Task: estimate the BEEF-vdW result for a neutral carbon interstitial defect in AlRu6Ti5 (#71) (supercell size: 24 atoms).
Answer: density of states within about 0.4 eV of the Fermi level 0.394 states/eV per atom

Q: What does DFT-r2SCAN give for AlIn2NP2(010) (#44) (3.9 Å thin film)?
A: The ionization potential is 4.64 eV.

Task: estimate the PBEsol+DMFT result for a neutral hydrogen interstitial defect in cubic perovskite VCsF3 (supercell size: 30 atoms).
Answer: largest lasting moment of a d shell in the paramagnet 2.968 μB and largest instantaneous moment of a d shell 3.002 μB

Q: What does DFT (LDA) give for a gold atom occupying a copper lattice site (next to 4 Ag and 8 Al) in Al12Cu3Ag (#69) (1 in every 6 substituted) (remark: doubtful: it includes the strain energy of another functional's geometry)?
A: The substitution energy is -0.39 eV.